crystal  system  theory  remark  isotropic hyperfine parameter a(⁶⁹Ga) [MHz]  ⁶⁹Ga anisotropic hyperfine parameter b (A∥ = a + 2b) [MHz]
wurtzite GaN  nearest-neighbor Li_Ga–P_N pair, charge -1, spin 1/2, about C3v symmetry, nucleus: Ga with 4 N at 1.89 to 1.97 Å, 3.62 Å from the atom with the most spin, mean of 6 alike  DD-PBE0 on HSE06 geometries  the isotropic part lacks core polarization  -13.1  0.25